Calculated properties

Q: What does HISS give for a (100) film of WRh2Co (about 8 Å thick ({0001} on the underlying hexagonal axes))?
A: The density of electronic states g(E) within roughly 0.2 eV on either side of the Fermi level is 0.317 states/eV per atom, the spin polarization P close to the Fermi level is -39.61 % and the largest atomic spin magnetic moment is 2.085 μB.

Task: estimate the r2SCAN result for a neutral N interstitial in RuPdSi4 (R-3m) (24-atom cell).
Answer: max. displacement of host atoms 0.659 Å

Task: estimate the HSE06 result for O7 Pb1 Ti3 (#11).
Answer: theoretical largest gap near EF 3.409 eV and theoretical E_gap (HOMO-LUMO) 3.409 eV

Q: What does LDA give for neutral carbon in an interstitial position in Ba6 Rh1 Sb2 (#157) (27-atom cell)?
A: The density of electronic states g(E) within roughly 0.4 eV on either side of the Fermi level is 0.743 states/eV per atom.

Q: What does r2SCAN+rVV10 give for a nickel atom occupying a cobalt lattice site in Co1 F6 Pt1 (#148) (1 in 4)?
A: The ΔE_sub is 0.09 eV.

Q: What does evGW0@r2SCAN give for an atomically thin sheet of Mo2 S1 Se1 Te2 (#12) (1 layer)?
A: The theoretical lowest direct bandgap is 2.315 eV.

Q: What does r2SCAN give for a bismuth atom occupying a platinum lattice site in FeSi-type PtAl (1 in 16)?
A: The ΔE_sub is 5.30 eV.

Task: estimate the r2SCAN result for the Na1 P1 Rb2(10-10) surface (#194) (9.1 Å film) (remark: doubtful: the gap is so narrow that the bands may be crossed or inverted).
Answer: theoretical lowest direct bandgap 0.165 eV

Task: estimate the PBEsol result for an antimony atom occupying a sulfur lattice site (next to 5 Cd and 1 Sn) in Cd3 S4 Sn1 (#123) (1 in 16).
Answer: ΔE_sub 1.76 eV

Q: What does PBEsol give for the (11-20) surface of CdGeTeO6 (P312) (5.1 Å film)?
A: The specific surface energy is 1.21 J m-2.

Task: estimate the r2SCAN result for Ni1 Rh4 Ti3 (#123).
Answer: lattice constant a 4.201 Å, lattice parameter c 6.387 Å, density ρ 9.043 g/cm³, average nearest-neighbour interatomic distance 2.623 Å and average distance from Ni to its 12 nearest neighbors 2.771 Å

Q: What does PBEsol give for neutral oxygen in an interstitial position in C1 Ni6 Zn2 (#123) (36-atom cell) (remark: doubtful: the average over energy may be far from the value at the Fermi level itself, and can even change the other way)?
A: The density of electronic states g(E) within roughly 0.4 eV on either side of the Fermi level is 0.585 states/eV per atom.

Q: What does HSE06 give for Zn substituting for Al in ScV2AlO6 (R3) (1 in 4)?
A: The density of electronic states g(E) within roughly 0.4 eV on either side of the Fermi level is 0.001 states/eV per atom, the total magnetization of the cell is 15 μB and the largest atomic spin magnetic moment is 1.663 μB.

Task: estimate the LDA result for Mn1 Te8 Ti1 (#89).
Answer: density of electronic states g(E) within roughly 0.4 eV on either side of the Fermi level 0.514 states/eV per atom, spin polarization P close to the Fermi level 30.82 %, largest atomic spin magnetic moment 3.352 μB and excess enthalpy over a mechanical mixture of P4/mcc TiTe4 and P4/mcc MnTe4 11.94 meV atom⁻¹

Q: What does PBEsol give for the Ag1 Cu1 La1 Y1(110) surface (#216) (5.1 Å film)?
A: The density of electronic states g(E) within roughly 0.2 eV on either side of the Fermi level is 1.416 states/eV per atom.

Q: What does r2SCAN give for a germanium atom occupying a palladium lattice site in NiAs-type PdTe (1 in 16)?
A: The density of electronic states g(E) within roughly 0.4 eV on either side of the Fermi level is 0.513 states/eV per atom.

Task: estimate the PBEsol result for Ta2Co5NiAl4 (I4/mmm).
Answer: longitudinal acoustic velocity (polycrystalline average) 6.106 km s⁻¹, polycrystalline transverse sound velocity 3.384 km s⁻¹ and Debye temperature derived from elastic moduli 488.7 K

Q: What does r2SCAN+rVV10 give for the In1 Li1 Se2(10-10) surface (#166) (11.2 Å film)?
A: The workfunction is 5.53 eV.

Q: What does PBEsol give for Ge3 Hf3 Ta2 (#193)?
A: The density of electronic states g(E) within roughly 0.4 eV on either side of the Fermi level is 0.560 states/eV per atom.

Task: estimate the r2SCAN+D3(BJ) result for a neutral O interstitial in HfZr6N7 (C2/m) (28-atom cell).
Answer: density of electronic states g(E) within roughly 0.4 eV on either side of the Fermi level 0.270 states/eV per atom

Task: estimate the r2SCAN result for the (110) surface of CaLaInGa (F-43m) (5.3 Å film).
Answer: specific surface energy 0.78 J m-2

Task: estimate the r2SCAN+SOC result for the Au1 Hf1 Ta1(100) surface (#129) (8.6 Å film).
Answer: workfunction 3.82 eV

Task: estimate the PET-OMat-S (machine-learned potential) result for a zirconium atom occupying a hafnium lattice site in Al1 Hf1 In1 Ti1 (#99) (1 in 8).
Answer: ΔE_sub -0.24 eV

Q: What does PET-OMat-S (machine-learned potential) give for Al substituting for As (site 1 of 2) in La5As4S (Fmmm) (1 in 12)?
A: The ΔE_sub is 3.40 eV.